{"compound": "YAcRb2Te2S2", "space_group": "P2/m, no. 10", "method": "DFT-LDA", "remark": "doubtful: it includes the strain energy of another functional's geometry", "enthalpy of mixing ΔH_mix from the P2/m end members Rb2AcYTe4 and Rb2AcYS4 [meV/atom]": 40.69}